formula; symmetry; case; functional; remark; result
Li4MnO4P2; P-421m, No. 113; (100) surface plane; DFT-r2SCAN; perhaps lowered by a distortion; E_surf 1.23 J/m2
As5MoTi2; Cm, No. 8; -; r²SCAN+rVV10; -; mean atomic volume 17.5 Å³/atom
H4MgNi; I4/mcm, No. 140; -; DFT-r2SCAN; -; computed band gap 0.00 eV
CoIr2S5; Pmn21, No. 31; -; r²SCAN+rVV10; -; "maximum on-site magnetic moment 1.72 μB; saturation magnetic polarisation J_s 0.02 T; modulus of the electron spin polarization P(E_F) 4 %; energy of the lowest non-ferromagnetic order relative to the ferromagnetic state -62 meV per magnetic atom"
Co9LaSi4; I4/mcm, No. 140; (001) surface plane; DFT-PBEsol; -; E_surf 2.45 J/m2
Cu6Sn; R-3, No. 148; -; DFT-r2SCAN; -; "theoretical density 9.19 g cm⁻³; signed distance to the hull of all other phases (positive above) 40 meV/atom; energy of cohesion 3.76 eV atom⁻¹; Fermi-level density of states 0.23 per eV per atom"
Al2MgSe4; Cmmm, No. 65; -; r²SCAN+rVV10; -; magnetic moment 0.00 Bohr magnetons per atom
AuFr; Pm-3m, No. 221; (321) surface plane; DFT-r2SCAN; -; E_surf 0.19 J/m2
NaLaAu2As2; Pnnm; -; DFT-r2SCAN; -; mean atomic volume 23.1 Å³/atom
AlCr2Ta; Fm-3m, No. 225; -; DFT-r2SCAN; -; enthalpy of formation -0.09 eV atom⁻¹
RhSbTe; P213, No. 198; -; DFT-r2SCAN; -; bulk modulus K 113 GPa
Co4GeNb5; P1, No. 1; -; DFT-r2SCAN; -; enthalpy of formation -0.13 eV atom⁻¹
AlHfMg; Cmcm, No. 63; -; DFT-r2SCAN; -; magnetic moment 0.00 Bohr magnetons per atom
Ca3Fe4Sn13; Pm-3n, No. 223; double counting: fixed, bands: pbesol, kelvin: 600; PBEsol+DMFT at 600 K with a fixed double counting; -; minimum of the magnetic-ion character at the VBM and at the CBM (DMFT, 0 if gapless or if the gap is set by a wide band) 0.00 %
Ag5Al; Cmmm, No. 65; NM calculation; DFT-r2SCAN; -; enthalpy of formation -0.02 eV atom⁻¹
RuNb2O5; P21/m; -; DFT-r2SCAN; -; magnetic moment 0.00 Bohr magnetons per atom